G0W0 from r2SCAN (with r2SCAN's spin-orbit coupling added) predicts that Sb₃AsS₆ (Pmc2₁) has a smallest direct bandgap in single-shot GW (G₀W₀) with spin–orbit effects of 1.51 eV and a calculated G0W0+SOC direct–fundamental gap difference of 0.03 eV.

r²SCAN gives thortveitite-type In2Ge2O7 (C2/m) an energy of the next band above the CBM at the same k-point, relative to the CBM of 4.59 eV, a minimum splitting between the top two valence bands near the VBM of 0.02 eV, a minimum eigenvalue of the hole effective-mass tensor of 1.54 m_e, a largest principal effective mass of holes of 7.30 m_e, a magnitude of the exchange splitting of the valence band edge of 0.00 eV and a splitting between the top two valence bands at the VBM of 0.38 eV.